## GePd4Si3 (R3, #146)
revPBE results
remark: doubtful: it includes the strain energy of another functional's geometry
energy relative to the composition-weighted average of PdSi and PdGe in their P213 forms: 6.913 meV/atom

## GePd2Si (P21, #4)
revPBE results
remark: doubtful: it includes the strain energy of another functional's geometry
energy relative to the composition-weighted average of PdSi and PdGe in their P213 forms: -9.016 meV/atom